Relaxed structures from a DFT study of an O vacancy near the interface of HfO2/SiO2 on Si(001) (model 2)

They can include metastable forms and reference structures, such as a clean host or a free molecule. Learned potentials proposed many of the starting structures, and made any amorphous part.

A periodic cell (H4Hf33O129Si122, charge +2), relaxed in r2SCAN:
288
Lattice="10.8885 0 0 0 10.8885 0 -0.2638 -0.329 39.0348" pbc="T T T"
O 7.962 8.046 0.16
O 2.741 8.115 0.221
O 2.676 2.623 0.327
Si 1.645 6.95 0.591
Si 9.033 9.23 0.553
Si 7.361 1.701 0.652
Si 8.989 3.496 0.729
Si 6.858 6.944 0.684
Si 3.846 9.234 0.727
Si 1.595 1.479 0.772
Si 3.754 3.767 0.773
Si 10.78 8.075 1.734
Si 5.463 2.582 1.848
Si 8.038 5.293 1.909
Si 10.781 2.582 1.969
Si 2.623 5.361 2.045
Si 2.687 10.766 2.045
Si 8.096 10.811 2.028
Si 5.371 8.083 2.072
Si 9.471 6.684 3.201
Si 4.105 1.25 3.31
Si 1.222 3.99 3.34
Si 6.702 3.965 3.318
Si 1.227 9.38 3.263
Si 9.525 1.187 3.387
Si 4.029 6.669 3.389
Si 6.707 9.479 3.39
Si 2.668 2.612 4.63
Si 8.115 8.042 4.624
Si 8.098 2.589 4.654
Si 5.364 5.288 4.722
Si 10.769 5.352 4.676
Si 2.608 8.04 4.655
Si 10.842 10.71 4.725
Si 5.356 10.794 4.758
Si 1.33 1.224 6.013
Si 9.432 3.958 6.03
Si 1.271 6.68 6.032
Si 6.749 6.677 6.012
Si 3.967 9.393 6.042
Si 6.749 1.256 6.062
Si 3.992 3.943 6.066
Si 9.45 9.368 6.056
Si 5.38 2.596 7.418
Si 10.826 2.58 7.355
Si 2.624 5.318 7.399
Si 8.077 5.311 7.394
Si 5.353 8.016 7.368
Si 10.811 8.014 7.412
Si 8.084 10.748 7.4
Si 2.636 10.752 7.414
Si 4.02 1.212 8.746
Si 9.461 1.227 8.736
Si 1.273 3.938 8.744
Si 6.715 9.363 8.738
Si 6.733 3.965 8.784
Si 9.444 6.649 8.756
Si 3.994 6.67 8.764
Si 1.272 9.381 8.773
Si 2.658 2.58 10.077
Si 8.136 2.607 10.12
Si 5.347 5.309 10.133
Si 10.78 5.274 10.109
Si 2.639 8.031 10.147
Si 8.076 8.001 10.104
Si 5.36 10.719 10.092
Si 10.758 10.712 10.107
Si 1.267 1.202 11.369
Si 6.762 1.189 11.388
Si 4.008 3.913 11.479
Si 1.23 6.638 11.455
Si 6.731 6.654 11.489
Si 9.399 9.349 11.504
Si 4.019 9.395 11.51
Si 9.472 3.956 11.561
Si 2.58 -0.105 12.771
Si 0.017 2.529 12.814
Si 5.433 2.507 12.758
Si 2.595 5.279 12.789
Si 8.034 10.747 12.835
Si 8.035 5.299 12.92
Si 5.424 8.046 12.862
Si 10.738 7.953 12.859
Si 9.491 1.179 14.116
Si 3.965 1.262 14.101
Si 4.012 6.628 14.08
Si 1.252 9.365 14.105
Si 6.714 3.816 14.241
Si 1.363 3.86 14.242
Si 9.334 6.689 14.349
Si 6.668 9.484 14.322
Si 4.954 4.906 15.327
Si 2.818 8.168 15.346
Si 3.386 3.126 15.439
Si 10.503 4.917 15.373
Si 8.356 2.642 15.53
Si 4.876 10.536 15.534
Si 10.639 10.537 15.455
Si 8.281 8.454 15.691
O 9.4 3.839 15.92
O 3.871 9.292 15.916
O 9.516 9.472 16.05
H 0.394 0.286 16.639
O 2.126 7.427 16.633
O 0.364 5.349 16.741
H 5.254 5.26 16.747
O 8.022 1.853 16.938
O 5.066 0.374 17.004
O 3.803 2.71 17.018
O 7.574 8.275 17.2
Si 1.177 6.472 17.486
Si 4.644 1.66 17.903
O 0.049 7.418 18.176
Si 7.588 1.409 18.425
O 2.08 5.597 18.528
O 7.584 10.656 18.547
O 6.073 2.015 18.642
Si 7.568 9.047 18.617
O 3.571 1.431 19.143
O 3.928 7.325 19.102
O 4.105 9.869 19.411
O 8.639 1.971 19.545
O 6.323 8.497 19.549
O 8.832 8.474 19.512
Si 10.348 7.86 19.582
Si 3.054 6.093 19.686
Si 4.746 8.473 19.88
Si 3.619 0.271 20.221
O 4.111 5.025 20.251
O 0.529 8.745 20.352
O 9.999 6.519 20.504
O 10.496 3.675 20.616
O 6.712 5.729 20.704
Si 9.64 2.28 20.79
O 2.027 6.509 20.911
O 10.702 1.022 21.002
O 2.224 10.704 20.982
Si 5.374 5.016 21.253
O 4.241 8.309 21.446
O 4.578 0.631 21.464
Hf 8.209 6.693 21.514
O 5.578 3.478 21.685
Hf 1.982 8.438 21.68
Hf 0.204 5.18 21.783
Si 1 0.462 21.931
O 6.98 10.451 21.877
O 8.779 2.332 22.187
O 9.041 8.649 22.313
Si 5.617 0.179 22.565
O 6.764 7.859 22.599
O 9.086 5.408 22.651
O 0.693 9.94 22.742
O 5.038 5.669 22.779
Si 7.597 9.258 22.779
O 1.596 1.542 22.939
O 0.566 7.235 22.93
O 2.047 4.92 23.126
O -0.075 3.768 23.179
O 5.974 1.448 23.533
O 2.88 8.106 23.52
Hf 5.355 3.532 23.609
Hf 4.885 7.669 23.601
O 5.248 9.932 23.703
Hf 9.033 3.26 23.886
Hf 10.381 8.707 23.913
Hf 1.575 3.128 24.144
O 7.149 3.951 24.301
O 7.842 9.795 24.303
O 3.654 2.816 24.374
Hf 1.992 6.456 24.427
O 8.923 7.533 24.914
O 3.854 6.496 25.162
Hf 6.52 0.355 25.3
O 8.192 1.793 25.262
O -0.141 2.32 25.266
O 6.142 7.538 25.294
O 0.639 5.176 25.374
O 10.619 10.098 25.404
O 0.622 7.706 25.514
O 5.239 4.36 25.933
O 9.099 4.376 25.902
Hf 9.976 6.227 26.077
O 5.763 1.933 26.232
O 2.019 3.368 26.178
Hf 9.705 0.812 26.311
Hf 7.68 8.574 26.276
Hf 7.173 3.531 26.421
Hf 3.884 2.794 26.488
O 5.554 9.981 26.526
Hf 5.283 6.266 26.71
O 8.041 10.536 26.677
Hf 0.205 3.637 27.044
Hf 0.66 9.123 27.092
O 3.176 1.03 27.202
O 2.641 8.883 27.224
O 9.433 7.936 27.36
O 6.967 5.209 27.526
O 9.707 2.292 27.731
O -0.05 -0.053 27.897
O 10.616 5.501 27.871
O 6.651 7.757 27.854
Hf 4.086 10.192 27.87
O 3.852 6.229 28.084
O 7.218 2.747 28.36
O 3.858 3.425 28.436
O 1.123 2.609 28.555
O 0.768 7.906 28.689
O 4.766 0.765 29.161
Hf 2.743 7.602 29.157
Hf 2.85 1.718 29.271
Hf 9.893 7.048 29.301
O 4.482 8.638 29.281
O 2.461 10.453 29.373
O 8.588 0.661 29.547
Hf 10.493 1.336 29.469
Hf 7.171 4.429 29.54
Hf 6.606 1.251 29.71
O 8.874 5.394 29.762
Hf 6.35 7.997 29.785
O 5.846 5.931 29.918
Hf 4.112 4.623 30.088
O 8.444 8.227 30.236
O 6.637 9.975 30.159
O 5.698 3.074 30.36
O 2.666 5.925 30.377
O 1.377 1.278 30.619
O 2.946 3.137 30.94
O 10.445 10.404 30.866
O -0.117 6.485 30.989
O 2.015 8.251 31.015
O 10.445 2.863 31.091
Hf 8.457 10.198 31.096
Hf 1.677 10.209 31.258
O 7.873 3.858 31.401
O 7.245 1.155 31.647
Hf 9.736 4.755 31.596
Hf 1.335 2.717 32.106
O 5.064 4.789 32.107
O 3.434 10.448 32.083
Hf 1.66 6.584 32.185
Hf 6.284 2.865 32.411
O 5.943 7.566 32.404
O 0.885 4.644 32.469
O 4.869 1.567 32.946
O 1.143 0.701 32.993
Si 5.008 6.168 32.98
O 3.485 6.635 33.033
O 7.94 9.55 33.133
Si 4.269 0.136 33.323
O 9.04 5.444 33.287
O 0.703 7.656 33.535
Si 6.439 8.717 33.491
O 5.359 9.865 33.725
O 6.647 3.445 34.225
O 1.624 2.642 34.391
O 5.745 5.925 34.373
Si 1.733 0.935 34.491
O 3.233 0.37 34.583
Si 8.385 9.288 34.85
Si 9.293 5.206 34.86
O 7.17 8.178 34.853
O 10.244 3.876 34.99
Si 0.125 7.689 35.032
O 9.93 8.939 35.035
Si 6.451 4.704 35.202
Si 0.854 3.63 35.547
O 10.1 6.444 35.477
O 0.827 0.425 35.701
O 1.674 4.987 35.725
O 7.932 5.104 35.708
O 7.959 10.485 35.815
O 1.38 7.629 36.065
O 5.467 4.427 36.426
Si 1.953 6.25 36.757
O 0.788 2.724 36.87
O 3.563 6.283 36.93
Si 0.275 1.187 37.047
O 9.56 1.158 37.068
Si 8.387 0.072 37.335
Si 4.687 5.277 37.561
O 7.144 0.763 38.103
O 1.133 5.956 38.124
O 9.008 9.692 38.14
O 0.859 0.498 38.361
H 9.097 3.539 38.37
O 3.939 4.156 38.419
O 5.779 6.116 38.387
H 4.208 9.5 38.55

A periodic cell (H4Hf33O129Si122, charge +2), relaxed in r2SCAN:
288
Lattice="10.8885 0 0 0 10.8885 0 -0.2638 -0.329 39.0348" pbc="T T T"
O 8.001 7.987 0.111
O 2.738 2.591 0.25
O 2.709 8.097 0.202
Si 9.066 9.174 0.519
Si 7.394 1.63 0.612
Si 1.645 6.911 0.596
Si 6.897 6.869 0.597
Si 1.653 1.459 0.73
Si 9.019 3.441 0.689
Si 3.852 3.719 0.65
Si 3.85 9.191 0.68
Si 10.795 8.034 1.735
Si 5.506 2.532 1.808
Si 10.827 2.546 1.926
Si 8.069 5.242 1.868
Si 2.703 5.307 1.959
Si 5.401 8.022 1.986
Si 2.724 10.737 2.013
Si 8.137 10.756 1.998
Si 9.491 6.634 3.18
Si 1.258 9.35 3.235
Si 9.567 1.147 3.347
Si 4.143 1.212 3.279
Si 6.735 3.92 3.283
Si 1.284 3.955 3.28
Si 4.07 6.625 3.336
Si 6.731 9.417 3.334
Si 8.137 2.547 4.618
Si 2.705 2.573 4.598
Si 10.82 5.309 4.631
Si 2.647 7.998 4.611
Si 8.136 7.997 4.595
Si 5.397 5.249 4.686
Si -0.013 10.677 4.701
Si 5.394 10.742 4.716
Si 1.363 1.191 5.988
Si 6.782 1.212 6.025
Si 4.023 3.909 6.035
Si 9.475 3.919 5.992
Si 1.306 6.646 5.998
Si 6.776 6.636 5.988
Si 9.475 9.332 6.024
Si 3.999 9.352 6.008
Si -0.031 2.545 7.333
Si 5.381 7.979 7.345
Si 5.412 2.557 7.385
Si 2.654 5.283 7.372
Si 8.115 5.273 7.362
Si -0.048 7.979 7.382
Si 2.669 10.715 7.385
Si 8.114 10.712 7.375
Si 4.048 1.179 8.722
Si 9.488 1.195 8.715
Si 1.301 3.907 8.722
Si 4.019 6.637 8.744
Si 9.472 6.617 8.732
Si 6.741 9.331 8.716
Si 1.298 9.35 8.748
Si 6.764 3.93 8.756
Si 2.685 2.549 10.058
Si 8.162 2.576 10.101
Si 10.807 5.244 10.09
Si 5.377 5.276 10.111
Si 2.662 8 10.128
Si 8.103 7.971 10.086
Si 5.387 10.688 10.073
Si 10.786 10.683 10.09
Si 1.289 1.179 11.358
Si 6.786 1.161 11.374
Si 1.251 6.611 11.441
Si 4.034 3.884 11.462
Si 9.495 3.93 11.546
Si 6.752 6.628 11.475
Si 9.421 9.323 11.49
Si 4.041 9.367 11.493
Si 5.457 2.479 12.747
Si 0.037 2.507 12.808
Si 2.619 5.254 12.774
Si 10.756 7.927 12.848
Si 8.056 10.723 12.827
Si 2.602 10.757 12.759
Si 8.058 5.275 12.909
Si 5.443 8.021 12.853
Si 3.983 1.24 14.091
Si 9.508 1.159 14.116
Si 4.028 6.605 14.075
Si 1.269 9.34 14.094
Si 1.38 3.848 14.236
Si 6.736 3.792 14.232
Si 9.347 6.672 14.345
Si 6.681 9.467 14.317
Si 4.973 4.881 15.317
Si 2.831 8.146 15.344
Si 3.398 3.105 15.426
Si 10.523 4.909 15.377
Si 10.659 10.513 15.447
Si 8.378 2.627 15.537
Si 4.886 10.52 15.537
Si 8.288 8.444 15.698
O 9.427 3.822 15.918
O 3.885 9.271 15.91
O 9.532 9.454 16.049
H 0.421 0.259 16.629
O 2.137 7.42 16.64
H 5.273 5.232 16.738
O 0.367 5.358 16.75
O 5.061 0.353 17.015
O 8.041 1.86 16.958
O 3.796 2.687 17.009
O 7.575 8.292 17.213
Si 1.175 6.484 17.499
Si 4.638 1.647 17.905
O 0.049 7.442 18.183
Si 7.588 1.423 18.442
O 6.066 2.015 18.639
O 2.061 5.621 18.567
Si 7.556 9.061 18.632
O 7.595 10.669 18.57
O 3.568 1.441 19.153
O 3.916 7.34 19.15
O 8.811 8.469 19.537
O 4.08 9.886 19.46
O 8.611 2 19.584
Si 10.344 7.877 19.59
O 6.306 8.526 19.569
Si 3.027 6.116 19.732
Si 4.731 8.493 19.924
Si 3.596 0.299 20.253
O 4.071 5.043 20.312
O 0.512 8.773 20.369
O 9.99 6.542 20.513
O 10.471 3.698 20.673
O 6.662 5.795 20.73
Si 9.608 2.308 20.835
O 2.196 -0.142 21.016
O 10.663 1.042 21.038
O 1.998 6.543 20.952
Si 5.348 5.056 21.297
O 4.542 0.671 21.505
Hf 8.178 6.768 21.499
O 4.226 8.332 21.491
O 5.585 3.525 21.732
Hf 1.951 8.47 21.718
Hf 0.157 5.226 21.823
O 6.939 10.489 21.916
Si 0.966 0.492 21.966
O 8.754 2.365 22.238
O 9.005 8.698 22.342
Si 5.581 0.219 22.609
O 9.041 5.488 22.649
O 6.734 7.899 22.643
O 5.011 5.701 22.83
Si 7.562 9.301 22.824
O 0.668 9.967 22.774
O 1.541 1.587 22.974
O 0.534 7.276 22.97
O 2.011 4.96 23.176
O -0.132 3.85 23.254
O 5.941 1.486 23.579
Hf 4.861 7.698 23.648
O 2.858 8.132 23.559
Hf 5.339 3.579 23.655
O 5.217 9.973 23.752
Hf 8.986 3.287 23.944
Hf 10.332 8.741 23.951
Hf 1.531 3.171 24.179
O 7.817 9.843 24.343
O 3.625 2.863 24.403
O 7.119 3.987 24.38
Hf 1.963 6.495 24.475
O 8.882 7.583 24.976
O 3.82 6.53 25.23
Hf 6.499 0.386 25.337
O 8.15 1.824 25.306
O 10.697 2.371 25.298
O 6.12 7.565 25.351
O 10.591 10.141 25.423
O 0.614 5.22 25.451
O 0.586 7.746 25.554
O 5.22 4.39 25.985
O 9.047 4.424 25.967
Hf 9.936 6.27 26.122
O 1.977 3.381 26.212
Hf 9.673 0.848 26.336
O 5.739 1.957 26.291
Hf 7.62 8.61 26.373
Hf 3.854 2.827 26.497
Hf 7.138 3.551 26.525
O 5.557 9.985 26.571
O 8.019 10.574 26.729
Hf 5.283 6.299 26.77
Hf 0.161 3.675 27.089
Hf 0.622 9.17 27.118
O 3.167 1.064 27.238
O 2.617 8.905 27.253
O 9.405 7.981 27.408
O 6.878 5.205 27.657
O 9.647 2.335 27.761
O -0.068 0.003 27.893
O 10.544 5.539 27.931
Hf 4.084 10.227 27.909
O 6.637 7.752 27.954
O 3.89 6.258 28.184
O 7.089 2.78 28.498
O 3.833 3.476 28.453
O 1.097 2.637 28.577
O 0.701 8.011 28.757
Hf 2.687 7.683 29.135
O 4.749 0.814 29.207
Hf 2.843 1.767 29.294
Hf 9.83 7.084 29.329
O 4.471 8.678 29.297
O 2.458 10.455 29.385
Hf 10.484 1.349 29.496
O 8.569 0.789 29.677
Hf 7.049 4.452 29.694
Hf 6.567 1.275 29.84
O 8.765 5.455 29.847
Hf 6.306 8.069 29.941
Hf 3.917 4.771 30.012
O 2.293 5.888 30.076
O 5.704 5.911 30.157
O 6.639 10.023 30.212
O 8.425 8.249 30.297
O 1.402 1.289 30.638
O 5.597 3.203 30.64
O 10.516 10.388 30.732
O 2.885 3.227 30.935
O -0.153 6.526 31.025
O 10.441 2.846 31.108
O 2.137 8.237 31.063
Hf 8.542 10.199 31.159
Hf 1.695 10.213 31.263
O 7.887 3.799 31.472
Hf 9.718 4.741 31.582
O 7.183 1.116 31.771
Hf 1.323 2.707 32.123
Hf 1.621 6.494 32.058
O 3.459 10.503 32.093
O 3.717 5.902 32.239
O 5.91 7.663 32.221
O 0.844 4.628 32.466
Hf 6.421 2.728 32.583
O 1.131 0.678 32.987
O 4.77 1.694 33.021
Si 5.035 6.38 33.017
O 8.704 10.094 33.112
O 9.088 5.483 33.249
Si 4.248 0.219 33.355
O 5.918 5.078 33.47
O 0.905 7.5 33.586
O 5.419 10.018 33.737
Si 5.934 8.508 33.762
O 4.874 7.377 34.314
O 1.564 2.633 34.389
O 7.392 8.344 34.409
Si 1.687 0.925 34.495
O 6.899 3.022 34.476
O 3.193 0.377 34.609
Si 8.591 9.475 34.601
Si 9.297 5.254 34.824
O 10.2 3.899 35.018
Si 6.505 4.49 34.983
Si 0.192 7.668 35.039
O 10.063 8.929 35.014
O 7.835 5.221 35.513
O 10.121 6.446 35.481
Si 0.814 3.627 35.561
O 0.779 0.415 35.693
O 1.675 4.963 35.743
O 8.036 10.427 35.781
O 5.332 4.65 36.043
O 1.407 7.608 36.117
Si 1.935 6.217 36.798
O 0.758 2.71 36.875
O 3.532 6.264 37.03
O 9.55 1.137 37.111
Si 0.257 1.167 37.053
Si 8.406 -0.001 37.299
Si 4.731 5.249 37.438
O 7.147 0.668 38.076
O 1.089 5.904 38.142
O 9.056 9.644 38.125
O 0.895 0.467 38.335
H 9.117 3.51 38.334
O 4.133 4.003 38.261
O 5.891 6.002 38.258
H 4.194 9.448 38.49

A periodic cell (H4Hf33O129Si122, charge +2), relaxed in r2SCAN:
288
Lattice="10.8885 0 0 0 10.8885 0 -0.2638 -0.329 39.0348" pbc="T T T"
O 7.964 8.043 0.164
O 2.709 8.14 0.238
O 2.683 2.628 0.273
Si 9.035 9.232 0.545
Si 7.365 1.682 0.615
Si 1.616 6.972 0.599
Si 1.592 1.499 0.749
Si 8.986 3.489 0.706
Si 3.779 3.761 0.707
Si 6.863 6.949 0.7
Si 3.836 9.243 0.722
Si 10.768 8.086 1.75
Si 5.469 2.577 1.818
Si 8.043 5.287 1.901
Si 10.785 2.594 1.957
Si 2.642 5.359 1.992
Si 2.683 10.786 2.03
Si 8.1 10.814 2.016
Si 5.366 8.093 2.068
Si 9.468 6.682 3.201
Si 4.109 1.258 3.295
Si 1.239 4.001 3.313
Si 6.701 3.958 3.301
Si 1.229 9.393 3.256
Si 9.53 1.192 3.372
Si 4.026 6.665 3.369
Si 6.71 9.485 3.382
Si 2.672 2.618 4.616
Si 8.101 2.588 4.641
Si 2.609 8.041 4.639
Si 8.112 8.042 4.618
Si 5.364 5.287 4.705
Si 10.782 5.354 4.661
Si 10.843 10.718 4.718
Si 5.358 10.799 4.747
Si 1.334 1.229 6.002
Si 9.44 3.957 6.013
Si 1.275 6.684 6.023
Si 6.748 6.674 6.001
Si 3.97 9.392 6.027
Si 9.451 9.37 6.046
Si 6.752 1.257 6.053
Si 3.995 3.945 6.055
Si 10.828 2.58 7.346
Si 5.382 2.596 7.408
Si 2.627 5.319 7.389
Si 8.082 5.31 7.38
Si 5.354 8.015 7.359
Si 10.813 8.014 7.403
Si 8.085 10.747 7.392
Si 2.638 10.751 7.401
Si 4.023 1.209 8.736
Si 9.464 1.225 8.728
Si 1.275 3.938 8.735
Si 9.446 6.648 8.746
Si 6.716 9.361 8.73
Si 6.738 3.964 8.773
Si 3.996 6.669 8.757
Si 1.275 9.38 8.764
Si 2.66 2.576 10.068
Si 8.138 2.604 10.112
Si 5.351 5.306 10.125
Si 10.782 5.272 10.101
Si 2.64 8.029 10.14
Si 8.078 7.998 10.097
Si 5.361 10.716 10.084
Si 10.761 10.709 10.099
Si 1.27 1.198 11.362
Si 6.764 1.185 11.381
Si 1.232 6.635 11.449
Si 4.012 3.909 11.47
Si 6.733 6.65 11.484
Si 9.401 9.345 11.497
Si 4.021 9.391 11.504
Si 9.474 3.952 11.554
Si 0.019 2.523 12.807
Si 5.434 2.502 12.753
Si 2.598 5.273 12.781
Si 8.035 10.742 12.829
Si 2.582 10.779 12.767
Si 8.037 5.294 12.915
Si 10.739 7.949 12.853
Si 5.425 8.04 12.858
Si 9.493 1.173 14.111
Si 3.968 1.256 14.097
Si 4.013 6.62 14.077
Si 1.254 9.359 14.101
Si 6.716 3.81 14.238
Si 1.366 3.852 14.235
Si 9.338 6.684 14.345
Si 6.67 9.478 14.317
Si 4.954 4.898 15.325
Si 2.818 8.16 15.344
Si 3.387 3.116 15.44
Si 10.507 4.909 15.367
Si 10.641 10.53 15.45
Si 8.359 2.634 15.528
Si 4.877 10.529 15.531
Si 8.283 8.447 15.689
O 9.402 3.833 15.915
O 3.872 9.285 15.909
O 9.518 9.466 16.046
H 0.397 0.281 16.633
O 2.125 7.423 16.633
O 0.377 5.335 16.731
H 5.256 5.254 16.744
O 8.027 1.845 16.936
O 5.064 0.366 17.002
O 3.796 2.697 17.02
O 7.574 8.267 17.196
Si 1.185 6.457 17.484
Si 4.643 1.649 17.904
O 0.052 7.389 18.182
Si 7.588 1.398 18.422
O 2.095 5.581 18.52
O 7.575 10.645 18.542
O 6.074 2.008 18.636
Si 7.573 9.036 18.616
O 3.578 1.415 19.149
O 3.932 7.313 19.108
O 4.125 9.855 19.418
O 8.64 1.953 19.545
O 8.848 8.48 19.5
Si 10.348 7.842 19.584
O 6.333 8.474 19.552
Si 3.06 6.076 19.686
Si 4.757 8.455 19.889
Si 3.625 0.252 20.227
O 4.116 5.011 20.257
O 0.538 8.719 20.353
O 9.989 6.504 20.511
O 10.495 3.66 20.61
O 6.714 5.712 20.718
Si 9.642 2.263 20.791
O 2.027 6.484 20.909
O 10.706 1.005 21.003
O 2.227 10.68 20.978
Si 5.375 4.999 21.264
O 4.573 0.61 21.48
Hf 8.212 6.664 21.539
O 4.248 8.287 21.453
O 5.581 3.46 21.688
Hf 1.986 8.414 21.684
Hf 0.212 5.16 21.781
Si 1.002 0.435 21.929
O 6.973 10.417 21.879
O 8.782 2.315 22.188
O 9.039 8.62 22.314
Si 5.617 0.15 22.575
O 6.766 7.83 22.623
O 9.095 5.38 22.67
O 0.694 9.912 22.739
O 5.039 5.646 22.794
Si 7.598 9.233 22.788
O 1.604 1.512 22.938
O 0.569 7.21 22.932
O 2.058 4.897 23.125
O -0.062 3.738 23.165
O 5.987 1.419 23.537
O 2.887 8.075 23.525
Hf 5.369 3.505 23.612
Hf 4.891 7.644 23.624
O 5.252 9.904 23.716
Hf 9.047 3.24 23.889
Hf 10.378 8.681 23.919
Hf 1.584 3.102 24.136
O 7.16 3.924 24.306
O 7.855 9.777 24.306
O 3.666 2.781 24.366
Hf 1.998 6.427 24.431
O 8.921 7.516 24.931
O 3.85 6.479 25.196
Hf 6.549 0.335 25.303
O 8.209 1.768 25.262
O -0.129 2.303 25.256
O 6.142 7.505 25.327
O 0.637 5.146 25.367
O 10.636 10.069 25.398
O 0.63 7.675 25.514
O 5.244 4.342 25.936
O 9.1 4.353 25.908
Hf 9.979 6.199 26.076
O 5.782 1.911 26.233
O 2.034 3.346 26.168
Hf 9.731 0.788 26.305
Hf 7.671 8.553 26.315
Hf 7.182 3.513 26.43
Hf 3.895 2.756 26.47
O 5.596 9.947 26.536
Hf 5.286 6.24 26.744
O 8.068 10.517 26.687
Hf 0.224 3.612 27.048
Hf 0.671 9.086 27.091
O 3.198 0.998 27.204
O 2.656 8.864 27.257
O 9.447 7.92 27.367
O 6.96 5.186 27.54
O 9.742 2.261 27.724
O 0.006 -0.072 27.87
O 10.625 5.476 27.867
O 6.674 7.737 27.905
Hf 4.124 10.172 27.881
O 3.851 6.173 28.142
O 7.234 2.734 28.373
O 3.881 3.4 28.412
O 1.166 2.59 28.553
O 0.773 7.877 28.699
O 4.814 0.749 29.149
Hf 2.751 7.606 29.181
Hf 2.896 1.704 29.276
Hf 9.881 7.029 29.291
O 4.507 8.617 29.287
O 2.537 10.449 29.419
Hf 10.558 1.286 29.462
O 8.657 0.664 29.564
Hf 7.166 4.403 29.562
Hf 6.668 1.206 29.712
O 8.881 5.353 29.752
O 5.841 5.889 29.937
Hf 6.373 8.015 29.863
Hf 4.096 4.639 30.018
O 6.694 9.967 30.213
O 8.476 8.191 30.289
O 5.684 3.047 30.399
O 2.678 5.938 30.426
O 1.438 1.277 30.639
O 10.567 10.375 30.772
O 2.968 3.142 30.939
O -0.132 6.458 30.977
O 2.024 8.255 31.023
O 10.468 2.842 31.093
Hf 8.583 10.195 31.147
Hf 1.766 10.221 31.307
O 7.846 3.875 31.448
O 7.28 1.221 31.608
Hf 9.725 4.722 31.586
Hf 1.354 2.725 32.108
O 4.953 4.758 32.124
Hf 1.565 6.602 32.184
O 5.763 7.525 32.209
O 3.538 10.37 32.19
Hf 6.26 2.814 32.401
O 0.865 4.643 32.49
Si 4.842 6.181 32.818
O 1.245 0.722 33.006
O 3.363 6.615 33.115
O 8.683 10.167 33.132
O 5.162 1.313 33.198
O 9.07 5.498 33.26
Si 4.368 -0.055 33.487
O 0.699 7.756 33.522
Si 6.121 8.136 33.754
O 5.27 9.481 33.973
O 6.542 3.831 34.074
O 5.738 6.443 34.275
O 7.594 8.23 34.327
O 1.629 2.664 34.423
Si 1.792 0.951 34.522
Si 8.599 9.535 34.611
O 3.272 0.331 34.662
Si 9.331 5.324 34.833
O 10.219 3.959 35.028
Si 0.166 7.81 35.042
Si 6.454 5.006 35.125
O 10.051 9.078 35.16
O 10.16 6.533 35.45
Si 0.833 3.657 35.568
O 7.92 5.358 35.647
O 0.865 0.446 35.711
O 1.678 5.001 35.771
O 7.894 10.393 35.789
O 1.434 7.681 36.054
O 5.38 4.733 36.243
Si 1.91 6.293 36.778
O 0.72 2.737 36.878
O 9.527 1.106 36.984
Si 0.238 1.185 37.03
O 3.507 6.363 37.035
Si 8.359 0.013 37.279
Si 4.659 5.35 37.562
O 7.137 0.731 38.073
O 1.056 6.012 38.125
O 9.008 9.682 38.136
H 9.099 3.536 38.348
O 4.02 4.102 38.33
O 0.807 0.515 38.361
O 5.787 6.122 38.393
H 4.197 9.492 38.535
